Relaxed structures from a DFT study of the aqueous cleavage of the Ga-Sb bond of GaCl2(H2O)-SbH2 (a cluster model of GaSb) by HBr; 3 further explicit waters, its parts already together

They can include metastable forms and fragments. Learned potentials proposed many of the starting structures.

An intermediate (1 Br, 2 Cl, 1 Ga, 11 H, 4 O and 1 Sb atoms, singlet), relaxed in B3LYP-D4 in a continuum of water:
20
pbc="F F F"
O 1.098 -0.993 0.066
Ga 0.123 0.518 -1.046
Cl -1.154 2.138 -2.061
Cl 1.832 0.38 -2.579
Sb -1.396 -1.551 -2.262
Br -0.456 -1.602 2.848
O 1.338 1.214 2.672
O -1.295 0.463 0.494
O 1.12 1.826 0.139
H 0.664 -1.303 0.903
H 2.019 2.018 -0.177
H -2.998 -1.799 -1.771
H -0.859 -3.157 -2.199
H -1.657 -1.438 -3.931
H -1.5 1.336 0.87
H 0.954 1.902 3.238
H 1.2 1.581 1.119
H 1.288 -1.795 -0.45
H -1.134 -0.142 1.265
H 0.814 0.404 2.863

The reactants' complex (1 Br, 2 Cl, 1 Ga, 11 H, 4 O and 1 Sb atoms, singlet), relaxed in B3LYP-D4 in a continuum of water:
20
pbc="F F F"
O -1.422 1.056 -0.824
Ga -1.971 0.35 0.957
Cl -2.854 2.214 1.847
Cl -3.679 -0.973 0.331
Sb 0.093 -0.822 2.069
Br 2.031 -3.828 0.248
O 0.708 2.543 -0.503
O 2.139 0.256 -0.929
O -0.156 -0.983 -2.008
H -1.028 0.31 -1.359
H -0.657 1.711 -0.71
H 0.849 0.66 2.475
H -0.648 -0.974 3.606
H 1.358 -2.726 0.949
H 0.776 2.812 0.427
H 1.329 1.776 -0.598
H 1.397 -0.275 -1.292
H 2.358 -0.168 -0.085
H -0.188 -1.106 -2.97
H -0.435 -1.834 -1.631
